DFT results

Y$_{2}$La$_{3}$Sb$_{3}$ (No. 193) by r²SCAN+rVV10 -> Sb 5s electron count per atom (filled states) 1.5, occupied Sb 5s band center relative to the Fermi level -9.54 eV, Sb 5p electron count per atom (filled states) 3.6, occupied Sb 5p band center relative to the Fermi level -2.85 eV
Mg$_{5}$B$_{3}$O$_{9}$F (No. 62) by r2SCAN -> B 2p electron count per atom (filled states) 1.0, centre of gravity of the occupied B 2p states with respect to the top of the valence band -4.37 eV, O 2p electron count per atom (filled states) 5.2, centre of gravity of the occupied O 2p states with respect to the top of the valence band -2.54 eV, F 2p electron count per atom (filled states) 5.8, centre of gravity of the occupied F 2p states with respect to the top of the valence band -4.08 eV
Bi$_{2}$La$_{5}$Sb$_{2}$ (No. 64) by r²SCAN+rVV10 -> La 5d electron count per atom (filled states) 2.1, occupied La 5d band center relative to the Fermi level -2.10 eV, La 4f electron count per atom (filled states) 0.1, occupied La 4f band center relative to the Fermi level -1.73 eV, Bi 6s electron count per atom (filled states) 1.6, occupied Bi 6s band center relative to the Fermi level -10.83 eV
Y6Pd5Sn (Cmmm) by r2SCAN -> Y 4d electron count per atom (filled states) 2.0, occupied Y 4d band center relative to the Fermi level -2.34 eV, Pd 4d electron count per atom (filled states) 9.3, occupied Pd 4d band center relative to the Fermi level -3.26 eV, Sn 5s electron count per atom (filled states) 1.3, occupied Sn 5s band center relative to the Fermi level -7.80 eV
Ga$_{2}$Pt$_{5}$Ba (No. 71) by r2SCAN -> Ga 4p electron count per atom (filled states) 2.2, occupied Ga 4p band center relative to the Fermi level -4.29 eV
LaMnSi2 (Pnma) by r2SCAN -> La 5d electron count per atom (filled states) 2.4, occupied La 5d band center relative to the Fermi level -2.64 eV, La 4f electron count per atom (filled states) 0.2, occupied La 4f band center relative to the Fermi level -1.84 eV, Mn 3d electron count per atom (filled states) 5.7, occupied Mn 3d band center relative to the Fermi level -2.76 eV
FeDyGe$_{2}$ (No. 11) by r2SCAN -> Dy 5d electron count per atom (filled states) 2.2, occupied Dy 5d band center relative to the Fermi level -2.72 eV, Fe 3d electron count per atom (filled states) 7.0, occupied Fe 3d band center relative to the Fermi level -2.12 eV, Ge 4s electron count per atom (filled states) 1.4, occupied Ge 4s band center relative to the Fermi level -9.19 eV
CuPt$_{6}$Y (No. 123) by r2SCAN -> Y 4d electron count per atom (filled states) 2.2, occupied Y 4d band center relative to the Fermi level -3.48 eV, Pt 5d electron count per atom (filled states) 9.0, occupied Pt 5d band center relative to the Fermi level -3.24 eV, Cu 3d electron count per atom (filled states) 9.8, occupied Cu 3d band center relative to the Fermi level -2.11 eV
NbS (No. 62) by r2SCAN -> Nb 4d electron count per atom (filled states) 4.3, occupied Nb 4d band center relative to the Fermi level -3.39 eV, S 3p electron count per atom (filled states) 4.4, occupied S 3p band center relative to the Fermi level -5.95 eV
C$_{4}$H$_{8}$Cl$_{2}$N$_{8}$Zn (No. 2) by r²SCAN+rVV10 -> H 1s electron count per atom (filled states) 0.5, centre of gravity of the occupied H 1s states with respect to the top of the valence band -7.50 eV, Cl 3p electron count per atom (filled states) 5.7, centre of gravity of the occupied Cl 3p states with respect to the top of the valence band -1.24 eV
Tl$_{3}$Gd (No. 221) by r2SCAN -> Tl 6p electron count per atom (filled states) 1.8, occupied Tl 6p band center relative to the Fermi level -2.80 eV
Mn$_{4}$CrV$_{3}$ (No. 123) by r2SCAN -> V 3d electron count per atom (filled states) 3.9, occupied V 3d band center relative to the Fermi level -1.86 eV, Cr 3d electron count per atom (filled states) 5.0, occupied Cr 3d band center relative to the Fermi level -2.72 eV, Mn 3d electron count per atom (filled states) 5.7, occupied Mn 3d band center relative to the Fermi level -2.68 eV